Simulation summary

Calculations on KPtO6I (No. 149) with MS-PBEl (remark: doubtful: it includes the strain energy of another functional's geometry) yield a formation energy of -0.7 eV/atom.
With LDA, we obtain for MoP (molybdenum phosphide) (No. 109) (remark: doubtful: it includes the strain energy of another functional's geometry) a formation energy of -0.7 eV/atom.
With r2SCAN+rVV10+SOC, we obtain for intermetallic NbPt2 (No. 139) (remark: doubtful: it includes the strain energy of another functional's geometry) a formation energy of -0.7 eV/atom.
Calculations on SrCaAuAsO6 (No. 8) with HSE06 yield a formation energy of -1.8 eV/atom.